Within rev-vdW-DF2, the reaction Ta(NH2)Cp(CO)3* → TaCp(CO)3* + NH2* on N-terminated ε-TaN(10-11) is found to have a r(Ta···N) of the scissile bond in the transition structure of 2.62 Å, a ν‡ (magnitude of the imaginary frequency, fixed slab) of 90 cm⁻¹, a Q_ads^TS (Bader, net) of -2.35 e and a change in forward activation energy on including zero-point energy of -0.02 eV.